| crystal | space group | functional | remark | density of states within about 0.4 eV of the Fermi level [states/eV per atom] |
|---|---|---|---|---|
| Sc2CoNiO6 | P2_1/c | DFT-PBEsol | doubtful: two programs disagree under PBEsol | 0.474 |